Simulation summary

- Al2O3 (space group R-3c), corundum-type structure, in shear on (0001) along [2-1-10], other stresses relaxed: RPBE (remark: not checked against measurements) engineering shear strain at peak shear stress 16.1 %
- Al1 Ni1 (space group Pm-3m), pure shear stress on the (112) plane in the [-1-11] direction: RPBE (remark: not checked against measurements) engineering shear strain at peak shear stress 38.5 %
- Hf1 O2 (space group P21/c), baddeleyite-type, a < b < c setting, β = 100°, relaxed (pure) shear on the (110)[00-1] slip system: r2SCAN meta-GGA (remark: not checked against measurements) engineering shear strain at peak shear stress 11.3 %
- Al (space group Fm-3m), pure shear stress on the (111) plane in the [-1-12] direction: RPBE (remark: not checked against measurements; in r2SCAN an instability sets in before the peak) engineering shear strain at peak shear stress 22.4 %
- C1 Si1 (space group P63mc), 4H phase, sheared along [-1-123] on (11-22), remaining stresses zero: GGA-PBEsol (remark: not checked against measurements) engineering shear strain at peak shear stress 29.8 %
- W (space group Im-3m), pure shear stress on the (112) plane in the [-1-11] direction: GGA-PBEsol (remark: not checked against measurements) engineering shear strain at peak shear stress 17.5 %
- B1 N1 (space group F-43m), pure shear stress on the (111) plane in the [1-10] direction: r2SCAN meta-GGA (remark: not checked against measurements) engineering shear strain at peak shear stress 28.9 %
- O2 Si1 (space group P3121), α-quartz type, relaxed shear deformation along [-12-10] on (0001): RPBE (remark: not checked against measurements; the structure may change to another form before the highest stress; the functionals may not fail in the same way; the indices depend on the axes' setting, which may be turned 180° about c from the usual one; in r2SCAN an instability sets in before the peak) engineering shear strain at peak shear stress 26.7 %
- Fe (space group Im-3m), pure shear stress on the (112) plane in the [-1-11] direction: GGA-PBEsol (remark: not checked against measurements; functionals differ widely for this metal) engineering shear strain at peak shear stress 19 %
- Mo (space group Im-3m), pure shear stress on the (110) plane in the [001] direction: GGA-PBEsol (remark: not checked against measurements) engineering shear strain at peak shear stress 31.5 %
- Pt (space group Fm-3m), pure shear stress on the (001) plane in the [100] direction: GGA-PBEsol (remark: not checked against measurements; sensitive to the electronic smearing) engineering shear strain at peak shear stress 5.7 %
- Mg1 O1 (space group Fm-3m), pure shear stress on the (111) plane in the [-1-12] direction: r2SCAN meta-GGA (remark: not checked against measurements; in r2SCAN an instability sets in before the peak) engineering shear strain at peak shear stress 28 %
- Ni1 Si1 (space group Pnma), structure type MnP, b < a < c, shear plane (100), shear direction [010], all other σij = 0: GGA-PBEsol (remark: not checked against measurements; not well converged with the k-mesh, so an early peak may not be real) engineering shear strain at peak shear stress 10.5 %
- Cu (space group Fm-3m), pure shear stress on the (001) plane in the [100] direction: r2SCAN meta-GGA (remark: not checked against measurements) engineering shear strain at peak shear stress 11.2 %
- Rh (space group Fm-3m), pure shear stress on the (110) plane in the [001] direction: r2SCAN meta-GGA (remark: not checked against measurements; run without spin, though a magnetic state lies lower at the highest stress; in r2SCAN an instability sets in before the peak) engineering shear strain at peak shear stress 28 %
- O1 Zn1 (space group P63mc), wurtzite, (11-22)[11-2-3] shear, all other stress components relaxed: r2SCAN meta-GGA (remark: not checked against measurements) engineering shear strain at peak shear stress 15.9 %
- O3 Sr1 Ti1 (space group Pm-3m), cubic perovskite phase, pure shear stress on the (110) plane in the [1-10] direction: RPBE (remark: not checked against measurements; in r2SCAN the structure is unstable, or nearly so, even before it's strained; earlier instabilities weren't tested) engineering shear strain at peak shear stress 31.5 %
- N1 Ti1 (space group Fm-3m), pure shear stress on the (111) plane in the [-1-12] direction: GGA-PBEsol (remark: not checked against measurements; in r2SCAN an instability sets in before the peak) engineering shear strain at peak shear stress 24.5 %
- Ga1 N1 (space group P63mc), wurtzite, (0001)[1-100] shear, all other stress components relaxed: RPBE (remark: not checked against measurements) engineering shear strain at peak shear stress 33 %
- N1 Zr1 (space group Fm-3m), pure shear stress on the (001) plane in the [110] direction: GGA-PBEsol (remark: not checked against measurements) engineering shear strain at peak shear stress 31.5 %
- Li1 Nb1 O3 (space group R3c), LiNbO3-type, (01-12)[01-1-1] shear, other stress components relaxed: RPBE (remark: not checked against measurements; the functionals may not fail in the same way) engineering shear strain at peak shear stress 8.4 %
- Si3N4 (space group P63/m), β-Si3N4-type structure, in shear on (01-10) along [0001], other stresses relaxed: r2SCAN meta-GGA (remark: not checked against measurements) engineering shear strain at peak shear stress 23.8 %
- Ni (space group Fm-3m), in shear on (111) along [11-2], other stresses relaxed: RPBE (remark: not checked against measurements) engineering shear strain at peak shear stress 14 %
- Ir (space group Fm-3m), pure shear stress on the (111) plane in the [11-2] direction: RPBE (remark: not checked against measurements; in r2SCAN an instability sets in before the peak) engineering shear strain at peak shear stress 15 %
- Al3 Sc1 (space group Pm-3m), L12 structure, in shear on (111) along [1-10], other stresses relaxed: GGA-PBEsol (remark: not checked against measurements) engineering shear strain at peak shear stress 19.7 %
- Pd (space group Fm-3m), pure shear stress on the (111) plane in the [1-10] direction: GGA-PBEsol (remark: not checked against measurements) engineering shear strain at peak shear stress 16.5 %
- Si2 W1 (space group I4/mmm), C11b-type, sheared along [100] on the (001) plane, remaining stresses relaxed to zero: GGA-PBEsol (remark: not checked against measurements; in r2SCAN an instability sets in before the peak) engineering shear strain at peak shear stress 25.5 %